First-principles data

r²SCAN+rVV10 predicts that Be-substituted rocksalt MgO (2 Be_Mg per 16-f.u. cell) (single quasirandom cell, (001) film, biaxial strain ε∥ = +1%, SG P1) (remark: not checked against measurements) has a mean beryllium–ligand distance of 1.623 Å, a shortest Be–X bond (X = any bonded atom) of 1.590 Å, an effective coordination number (ECN) of beryllium of 3, a maximum displacement d_max of Be from its ideal site of 0.81 Å, a mean magnesium–ligand distance of 2.090 Å and a shortest Mg–X bond (X = any bonded atom) of 1.997 Å.